First-principles data

Formula; Symmetry; Case; Functional; Bethe-Salpeter binding energy E_b of the first singlet exciton [eV]; Energy of the first bright exciton relative to the lowest singlet exciton [meV]; Energy spacing from the lowest singlet exciton (S_1) to the first nondark one [meV]; First bright exciton's total oscillator strength [per nm³]; Oscillator strength of the first bright exciton along its strongest polarization direction [per nm³]; Singlet–triplet exchange splitting of the lowest exciton [meV]
calcite-type scandium borate; R-3c; gap: G0W0; the Bethe-Salpeter equation (on r2SCAN's bands); 1.054; 0.000; 0.000; 0.62; 1.9; 57.4